Mg2 Te3 Zn1 (310) surface (space group Cmc2₁) by r²SCAN+rVV10 => E_surf 0.41 J m-2
P4 Ru6 Sc1 (20-21) surface (space group P-6m2) by r2SCAN => E_surf 2.01 J m-2